DFT results

Q: What does r2SCAN+rVV10 give for the reaction ZnEt2 → ZnEt* + Et* (dissociative adsorption) on clean Ta(110) (1.23 nm² cell)?
A: The TS bond length of the Zn–C bond that is cleaved is 2.40 Å and the lower bound on the TS imaginary frequency is 90 cm^-1.